Simulation summary

We ran r2SCAN+rVV10//rev-vdW-DF2 on the Si-terminated MoSi₂(101̄1) slab (hexagonal bulk structure) with C₂H₄ adsorbed (remark: the same calculation in rev-vdW-DF2 missed its lab check on binding energies) and found that its harmonic free energy of adsorption at 10 Pa (200 °C) is -0.42 eV, its harmonic free energy of adsorption at 10 Pa (300 °C) is -0.16 eV and its harmonic free energy of adsorption at 10 Pa (400 °C) is 0.09 eV.

When O₂ adsorbed on the Rh(211) surface is calculated with rev-vdW-DF2 (remark: this method missed its lab check on binding energies; some starts fell apart, so it may be short-lived), the harmonic free energy of adsorption at 10 Pa (200 °C) is -1.01 eV, the harmonic free energy of adsorption at 10 Pa (300 °C) is -0.77 eV and the harmonic free energy of adsorption at 10 Pa (400 °C) is -0.52 eV.

We ran rev-vdW-DF2 on adsorbed CO on Al/Ir-terminated IrAl(110) (remark: this method missed its lab check on binding energies) and found that its harmonic free energy of adsorption at 10 Pa (200 °C) is -1.02 eV, its harmonic free energy of adsorption at 10 Pa (300 °C) is -0.79 eV and its harmonic free energy of adsorption at 10 Pa (400 °C) is -0.56 eV.

When Mo/N-terminated β-Mo₂N(001) with adsorbed CH₄ is calculated with optB88-vdW//rev-vdW-DF2 (remark: the same calculation in rev-vdW-DF2 missed its lab check on binding energies), the harmonic free energy of adsorption at 10 Pa (200 °C) is 0.65 eV, the harmonic free energy of adsorption at 10 Pa (300 °C) is 0.83 eV and the harmonic free energy of adsorption at 10 Pa (400 °C) is 1.00 eV.

We ran RPBE//rev-vdW-DF2 on Al(N(CH3)2)F2 adsorbed on Al-terminated Al3Ta(110) (remark: the same calculation in rev-vdW-DF2 missed its lab check on binding energies) and found that its harmonic free energy of adsorption at 10 Pa (200 °C) is -0.32 eV, its harmonic free energy of adsorption at 10 Pa (300 °C) is -0.03 eV and its harmonic free energy of adsorption at 10 Pa (400 °C) is 0.25 eV.

We ran r2SCAN+rVV10//rev-vdW-DF2 on CH3CH(CH3)CH2CH(CH3)CH3 adsorbed on Ru(10-15) (remark: the same calculation in rev-vdW-DF2 missed its lab check on binding energies) and found that its harmonic free energy of adsorption at 10 Pa (200 °C) is -0.22 eV, its harmonic free energy of adsorption at 10 Pa (300 °C) is 0.04 eV and its harmonic free energy of adsorption at 10 Pa (400 °C) is 0.31 eV.

We ran rev-vdW-DF2 on atomic Cl adsorbed on Al-terminated γ-TiAl(110) (remark: this method missed its lab check on binding energies) and found that its harmonic free energy of adsorption at 10 Pa (200 °C) is -2.64 eV, its harmonic free energy of adsorption at 10 Pa (300 °C) is -2.44 eV and its harmonic free energy of adsorption at 10 Pa (400 °C) is -2.24 eV.

We ran optB88-vdW//rev-vdW-DF2 on SiH₃N(CH₃)₂ adsorbed on the W(110) surface (remark: the same calculation in rev-vdW-DF2 missed its lab check on binding energies) and found that its harmonic free energy of adsorption at 10 Pa (200 °C) is -1.65 eV, its harmonic free energy of adsorption at 10 Pa (300 °C) is -1.35 eV and its harmonic free energy of adsorption at 10 Pa (400 °C) is -1.05 eV.

When HCl on the Si-terminated (111) surface of CoSi₂ is calculated with optB88-vdW//rev-vdW-DF2 (remark: the same calculation in rev-vdW-DF2 missed its lab check on binding energies), the harmonic free energy of adsorption at 10 Pa (200 °C) is 0.70 eV, the harmonic free energy of adsorption at 10 Pa (300 °C) is 0.90 eV and the harmonic free energy of adsorption at 10 Pa (400 °C) is 1.09 eV.

We ran optB88-vdW//rev-vdW-DF2 on AlH₃(N(CH₃)₃)/NiAl(110) (Al/Ni termination) (remark: the same calculation in rev-vdW-DF2 missed its lab check on binding energies) and found that its harmonic free energy of adsorption at 10 Pa (200 °C) is -0.53 eV, its harmonic free energy of adsorption at 10 Pa (300 °C) is -0.27 eV and its harmonic free energy of adsorption at 10 Pa (400 °C) is -0.01 eV.

When Hacac adsorbed on Co/Si-terminated CoSi(100) (Hacac: acetylacetone (enol)) is calculated with r2SCAN+rVV10//rev-vdW-DF2 (remark: the same calculation in rev-vdW-DF2 missed its lab check on binding energies; the slab's lower magnetic state isn't used), the harmonic free energy of adsorption at 10 Pa (200 °C) is -0.37 eV, the harmonic free energy of adsorption at 10 Pa (300 °C) is -0.07 eV and the harmonic free energy of adsorption at 10 Pa (400 °C) is 0.24 eV.

When AlF adsorbed on the Mo(321) surface is calculated with r2SCAN+rVV10//rev-vdW-DF2 (remark: the same calculation in rev-vdW-DF2 missed its lab check on binding energies), the harmonic free energy of adsorption at 10 Pa (200 °C) is -2.44 eV, the harmonic free energy of adsorption at 10 Pa (300 °C) is -2.21 eV and the harmonic free energy of adsorption at 10 Pa (400 °C) is -1.99 eV.

When SiCl₃N(CH₃)₂ on the Si-terminated (110) surface of Mo₅Si₃ is calculated with rev-vdW-DF2 (remark: this method missed its lab check on binding energies), the harmonic free energy of adsorption at 10 Pa (200 °C) is 0.76 eV, the harmonic free energy of adsorption at 10 Pa (300 °C) is 1.03 eV and the harmonic free energy of adsorption at 10 Pa (400 °C) is 1.29 eV.

When cyclo[CH2CH2CH2CH2CHCH] adsorbed on N/Ti-terminated TiN(100) is calculated with r2SCAN+rVV10//rev-vdW-DF2 (remark: the same calculation in rev-vdW-DF2 missed its lab check on binding energies), the harmonic free energy of adsorption at 10 Pa (200 °C) is 0.42 eV, the harmonic free energy of adsorption at 10 Pa (300 °C) is 0.67 eV and the harmonic free energy of adsorption at 10 Pa (400 °C) is 0.91 eV.

When CH₂CHOH adsorbed on the Pt(111) surface is calculated with r2SCAN+rVV10//rev-vdW-DF2 (remark: the same calculation in rev-vdW-DF2 missed its lab check on binding energies), the harmonic free energy of adsorption at 10 Pa (200 °C) is -0.49 eV, the harmonic free energy of adsorption at 10 Pa (300 °C) is -0.22 eV and the harmonic free energy of adsorption at 10 Pa (400 °C) is 0.04 eV.

When NO adsorbed on Si-terminated C54-TiSi2(111) is calculated with RPBE//rev-vdW-DF2 (remark: the same calculation in rev-vdW-DF2 missed its lab check on binding energies), the harmonic free energy of adsorption at 10 Pa (200 °C) is -0.41 eV, the harmonic free energy of adsorption at 10 Pa (300 °C) is -0.15 eV and the harmonic free energy of adsorption at 10 Pa (400 °C) is 0.11 eV.

We ran r2SCAN+rVV10//rev-vdW-DF2 on SiCl₂I₂ adsorbed on Ru/Si-terminated CsCl-type RuSi(110) (remark: the same calculation in rev-vdW-DF2 missed its lab check on binding energies; some starts fell apart, so it may be short-lived) and found that its harmonic free energy of adsorption at 10 Pa (200 °C) is 0.17 eV, its harmonic free energy of adsorption at 10 Pa (300 °C) is 0.43 eV and its harmonic free energy of adsorption at 10 Pa (400 °C) is 0.69 eV.

When O₂ adsorbed on the Ir(111) surface is calculated with optB88-vdW//rev-vdW-DF2 (remark: the same calculation in rev-vdW-DF2 missed its lab check on binding energies), the harmonic free energy of adsorption at 10 Pa (200 °C) is -0.38 eV, the harmonic free energy of adsorption at 10 Pa (300 °C) is -0.12 eV and the harmonic free energy of adsorption at 10 Pa (400 °C) is 0.12 eV.

When CoH(PF₃)₄ adsorbed on the Co(0001) surface is calculated with r2SCAN+rVV10//rev-vdW-DF2 (remark: the same calculation in rev-vdW-DF2 missed its lab check on binding energies), the harmonic free energy of adsorption at 10 Pa (200 °C) is 0.61 eV, the harmonic free energy of adsorption at 10 Pa (300 °C) is 0.88 eV and the harmonic free energy of adsorption at 10 Pa (400 °C) is 1.15 eV.

When SiBr₃Cl on the Si-terminated (101̄2) surface of TaSi₂ is calculated with optB88-vdW//rev-vdW-DF2 (remark: the same calculation in rev-vdW-DF2 missed its lab check on binding energies), the harmonic free energy of adsorption at 10 Pa (200 °C) is 0.68 eV, the harmonic free energy of adsorption at 10 Pa (300 °C) is 0.94 eV and the harmonic free energy of adsorption at 10 Pa (400 °C) is 1.19 eV.

When adsorbed SiCl₂F₂ on Ni/Si-terminated NiSi(111) is calculated with rev-vdW-DF2 (remark: this method missed its lab check on binding energies), the harmonic free energy of adsorption at 10 Pa (200 °C) is 0.86 eV, the harmonic free energy of adsorption at 10 Pa (300 °C) is 1.10 eV and the harmonic free energy of adsorption at 10 Pa (400 °C) is 1.33 eV.

When CF₄ adsorbed on the Cu(111) surface is calculated with optB88-vdW//rev-vdW-DF2 (remark: the same calculation in rev-vdW-DF2 missed its lab check on binding energies), the harmonic free energy of adsorption at 10 Pa (200 °C) is 0.85 eV, the harmonic free energy of adsorption at 10 Pa (300 °C) is 1.05 eV and the harmonic free energy of adsorption at 10 Pa (400 °C) is 1.25 eV.

We ran optB88-vdW//rev-vdW-DF2 on SiCl3N(CH3)2 adsorbed on Ni-terminated δ-Ni2Si(100) (axes b < a < c) (remark: the same calculation in rev-vdW-DF2 missed its lab check on binding energies) and found that its harmonic free energy of adsorption at 10 Pa (200 °C) is -0.02 eV, its harmonic free energy of adsorption at 10 Pa (300 °C) is 0.28 eV and its harmonic free energy of adsorption at 10 Pa (400 °C) is 0.57 eV.

We ran r2SCAN+rVV10//rev-vdW-DF2 on ZrCl3 adsorbed on Si-terminated ZrSi2(021) (axes c < a < b) (remark: the same calculation in rev-vdW-DF2 missed its lab check on binding energies) and found that its harmonic free energy of adsorption at 10 Pa (200 °C) is -2.05 eV, its harmonic free energy of adsorption at 10 Pa (300 °C) is -1.77 eV and its harmonic free energy of adsorption at 10 Pa (400 °C) is -1.49 eV.

When cyclo[CH(SiI₃)CHCHCHCH] bound to the Si termination of MnP-type RhSi(011) (indexed with b < a < c) is calculated with optB88-vdW//rev-vdW-DF2 (remark: the same calculation in rev-vdW-DF2 missed its lab check on binding energies), the harmonic free energy of adsorption at 10 Pa (200 °C) is -0.37 eV, the harmonic free energy of adsorption at 10 Pa (300 °C) is -0.05 eV and the harmonic free energy of adsorption at 10 Pa (400 °C) is 0.28 eV.

When AlCp adsorbed on Al-terminated θ-CuAl2(001) is calculated with RPBE//rev-vdW-DF2 (remark: the same calculation in rev-vdW-DF2 missed its lab check on binding energies), the harmonic free energy of adsorption at 10 Pa (200 °C) is 0.34 eV, the harmonic free energy of adsorption at 10 Pa (300 °C) is 0.58 eV and the harmonic free energy of adsorption at 10 Pa (400 °C) is 0.81 eV.

We ran optB88-vdW//rev-vdW-DF2 on adsorbed C₂H₄ on Al/Sc-terminated Al₃Sc(111) (remark: the same calculation in rev-vdW-DF2 missed its lab check on binding energies) and found that its harmonic free energy of adsorption at 10 Pa (200 °C) is 0.25 eV, its harmonic free energy of adsorption at 10 Pa (300 °C) is 0.50 eV and its harmonic free energy of adsorption at 10 Pa (400 °C) is 0.75 eV.

When Ni(EtCp)2 adsorbed on Si-terminated NiSi2(111) is calculated with optB88-vdW//rev-vdW-DF2 (remark: the same calculation in rev-vdW-DF2 missed its lab check on binding energies), the harmonic free energy of adsorption at 10 Pa (200 °C) is -0.03 eV, the harmonic free energy of adsorption at 10 Pa (300 °C) is 0.29 eV and the harmonic free energy of adsorption at 10 Pa (400 °C) is 0.62 eV.

When SiCl₃I on the Si-terminated (101̄2) surface of NbSi₂ is calculated with r2SCAN+rVV10//rev-vdW-DF2 (remark: the same calculation in rev-vdW-DF2 missed its lab check on binding energies), the harmonic free energy of adsorption at 10 Pa (200 °C) is 0.71 eV, the harmonic free energy of adsorption at 10 Pa (300 °C) is 0.96 eV and the harmonic free energy of adsorption at 10 Pa (400 °C) is 1.21 eV.

When AlBr₂I on the Al-terminated (110) surface of Al₃Ti is calculated with optB88-vdW//rev-vdW-DF2 (remark: the same calculation in rev-vdW-DF2 missed its lab check on binding energies), the harmonic free energy of adsorption at 10 Pa (200 °C) is -0.90 eV, the harmonic free energy of adsorption at 10 Pa (300 °C) is -0.63 eV and the harmonic free energy of adsorption at 10 Pa (400 °C) is -0.36 eV.

When adsorbed Co(CO)₄ on Al/Co-terminated CoAl(110) is calculated with optB88-vdW//rev-vdW-DF2 (remark: the same calculation in rev-vdW-DF2 missed its lab check on binding energies; some starts fell apart, so it may be short-lived), the harmonic free energy of adsorption at 10 Pa (200 °C) is -2.32 eV, the harmonic free energy of adsorption at 10 Pa (300 °C) is -2.02 eV and the harmonic free energy of adsorption at 10 Pa (400 °C) is -1.73 eV.

We ran r2SCAN+rVV10//rev-vdW-DF2 on surface-bound PH₃ on PtSi (011) in the b < a < c axis setting, Si-terminated (remark: the same calculation in rev-vdW-DF2 missed its lab check on binding energies) and found that its harmonic free energy of adsorption at 10 Pa (200 °C) is 0.16 eV, its harmonic free energy of adsorption at 10 Pa (300 °C) is 0.38 eV and its harmonic free energy of adsorption at 10 Pa (400 °C) is 0.60 eV.